YSiGe (space group I-4m2), 1/1 superlattice / PET-OMat-S (machine-learned potential) / cell volume per atom 20.7 A^3/atom